DFT results

With MS1, we obtain for Sr4AsP3F4 in Cm, No. 8 (remark: doubtful: it includes the strain energy of another functional's geometry) a mixing energy relative to SrAsF and SrPF in the Cmcm structure of 1.119 meV/atom.